Calculated properties

We ran PBE on ditantalum pentoxide (Ta2O5) in Cmmm (ε_[010] = +1%, uniaxial) and found that its strain energy is 1.028 meV/atom and its stress along the uniaxial loading direction (positive for tension) is 2.483 GPa.